{"compound": "Ru(CH2CHCHCH2)(PhEt) adsorbed on Ru(0001) precovered with 3.8 NH per nm²", "system": "1.59 nm² cell, PhEt: ethylbenzene", "method": "RPBE//rev-vdW-DF2", "remark": "the same calculation in rev-vdW-DF2 missed its lab check on clean surfaces", "chemisorption or physisorption energy (negative if bound) [eV]": 1.04, "change in adsorption energy relative to the clean surface (positive = weaker binding) [eV]": 1.44}
{"compound": "monoclinic P21/c ZrO2 doped with 6.25% Ti on the cation sites", "system": "film constrained in plane to the (111) net of the polar phase, biaxially strained by 0%, own lowest-energy orientation, alloy modeled by one Zr30Ti2O64 SQS", "method": "PBEsol", "remark": "not checked against measurements; the monoclinic phase is strongly distorted", "⟨ε^S⟩, static relative permittivity": 27.4, "clamped out-of-plane static permittivity, long axis ≈55° and twofold axis ≈55° from the film normal, normal within its acute angle": 23.8, "tr(ε_∞)/3": 5.39, "smallest principal static relative permittivity, strain-clamped": 18.7, "ε_2^S (static, ε_1^S ≤ ε_2^S ≤ ε_3^S, principal values)": 26.6, "maximum principal static dielectric constant, strain-clamped": 37.1}
{"compound": "SiOCH model surface of methylated a-SiO2 (2.8 Si-CH3/nm², 1.4 OH/nm²)", "system": "tricarbonyl(trimethylenemethane)ruthenium adsorbed on a full inhibitor layer of octylphosphonic acid (bound by OctPO3H2 + OH* → PC8H18O3* + H2O; 0.7 per nm²), 1.45 nm² supercell", "method": "transition-state theory on optB88-vdW//r2SCAN+rVV10", "remark": "not checked against measurements; one patch of a glass that a learned potential made; the slab may have a lower form; with estimated vibrations", "k_B T² d ln k_des/dT for molecular desorption at 250 °C [eV]": 0.76, "base-10 logarithm of the rate constant for desorption of the intact molecule in s⁻¹ at 150 °C": 8.4, "base-10 logarithm of the rate constant for desorption of the intact molecule in s⁻¹ at 250 °C": 10.2, "base-10 logarithm of the rate constant for desorption of the intact molecule in s⁻¹ at 350 °C": 11.4}
{"compound": "wurtzite gallium nitride", "space_group": "P6_3mc", "system": "nitrogen-nitrogen pair (N_i–N_i), charge-state-specific ground-state geometry", "method": "DD-r2SCAN", "remark": "not checked against measurements", "relaxation volume (charge state +2, electron reservoir at the VBM) [Å³]": 20.4, "relaxation volume of the defect with charge +2, electron chemical potential at the CBM [Å³]": 32.5, "dΔE_f/dε for (001) in-plane biaxial strain (positive in tension), q = +2, ε_F = 0 at the VBM [meV/%]": -647, "dE_f/dε for uniaxial stress ∥ [100] (ε > 0 in tension, q = +2, E_F = E_VBM, min. over orientations) [meV/%]": -286, "strain coefficient of the formation energy (tension positive) for uniaxial loading along [100] with free lateral relaxation, most positive over orientations, charge +2, Fermi level at E_V [meV/%]": -80}
{"compound": "a-InGaZnO4 with OH coverage of 6.9 nm⁻²", "system": "O atom (in C5H8InO3; bonded to C and In; one of 2 alike) of the adsorbed product of the step O-In(acac)2* + H2O → O-In(OH)(acac)* + Hacac (earlier: In(acac)3 binds at O-H and loses acac as Hacac), surface concentration Γ = 0.86 nm⁻²", "method": "PBEsol ΔSCF on r2SCAN+rVV10 geometries", "remark": "its lab check passed, but had no case like this; one small patch, and a learned potential made the glass; the surface is metastable, as it has a lower form; the product may have lower forms", "O 1s XPS binding energy referred to the vacuum level of the surface before adsorption and calibrated to a single measured peak [eV]": 536.65, "ΔE_B(O 1s) relative to the substrate line [eV]": 2.01}
{"compound": "polar o-ZrO2 with 6.25% of the cations replaced by Gd and 1.56% of the O sites left vacant as compensation", "system": "(111)-oriented film at -2% epitaxial strain, biaxial, one Zr30Gd2O63 special quasirandom structure, uniform switching through the Pbcm phase, oxygen ions passing through the cation planes", "method": "PBEsol", "remark": "not checked against measurements; the polar phase is strongly distorted", "polarization switching barrier [meV per formula unit]": 144.8, "energy of the switched state relative to the initial state, with the dopant sites unchanged [meV per formula unit]": 32.4, "half the switched polarization along c [μC cm⁻²]": 74.8}
{"compound": "gaseous Sn(CH2SiMe3)Cl3", "method": "PBE0-D3(BJ)", "Sn-C internuclear separation (center-ligand) [Å]": 2.111, "Sn-Cl internuclear separation (center-ligand) [Å]": 2.316, "IAO charge on the central Sn [e]": 1.27, "q_Bader(Sn), central atom [e]": 1.92}
{"compound": "dissociative attachment of a free electron to TaHF3 (gas phase, products TaHF2⁻ and F)", "method": "CCSD(T)//ωB97X-D3(BJ)", "remark": "not checked against measurements", "E_th (thermochemical, 0 K) [eV]": 5.02}
{"compound": "the gas-phase reaction [Li(OH)]2 → 2 Li(OH)", "method": "PBE0-D3(BJ)", "remark": "not checked against measurements", "ΔH_diss(298 K) [kJ mol⁻¹]": 257.4, "molar reaction entropy Δ_rS_m at 298 K and 1 bar [J/(mol K)]": 143}
{"compound": "first transition state in SiGe hydrolysis in liquid water, modeled as Si-Ge bond breaking in the Si(GeH3)F2-GeH3 cluster", "system": "3 further explicit waters, in pure water, associative path; at this point: Si-O forms and 2 H transfers", "method": "B3LYP-D4/C-PCM", "d(Si–Ge) for the bond to the leaving group [Å]": 2.409, "absolute value of the imaginary frequency [cm^-1]": 501, "interatomic distance r(Si-O) for the developing bond [Å]": 1.833, "∠(incoming group···central atom–leaving group) [°]": 89}
{"compound": "pristine (110) facet of GaP", "system": "reaction PH3(g) → PH2* + H* (dissociative adsorption; PH2 goes to the Ga atom and H to the P atom) at two bonded surface atoms (bare Ga and bare P), 1.25 nm² supercell", "method": "r2SCAN+rVV10", "remark": "its k-points omit Γ, so the gap may be too wide", "calculated band gap of the thin slab before the reaction step (surface states included) [eV]": 1.87, "calculated transition-state bandgap of the thin slab with surface states included [eV]": 1.93, "calculated final-state thin-slab band gap (products adsorbed, surface states included) [eV]": 1.90}
{"compound": "hydroxylated monoclinic ZrO2(-111), with 4.5 bridging OH per nm²", "system": "surface Zr atom (bonded to 6 O, and to Cl of the adsorbate; 1.6 Å below the adsorbate-free surface's top heavy atom) beside the adsorbed product of the step O-HfCl3* + H2O → O-HfCl2(OH)* + HCl (earlier: HfCl4 binds at O-H and loses Cl as HCl), coverage 0.75 per nm²", "method": "r2SCAN ΔSCF on r2SCAN+rVV10 geometries", "remark": "its lab check passed, but had no case like this; the product may have lower forms; less sure for a transition metal in a compound", "ΔE_B(Zr 3d5/2) relative to the substrate line [eV]": -0.17, "initial-state term of ΔE_B(Zr 3d5/2) relative to the substrate line [eV]": -0.25, "relaxation contribution to the Zr 3d5/2 chemical shift with respect to the substrate peak [eV]": 0.08}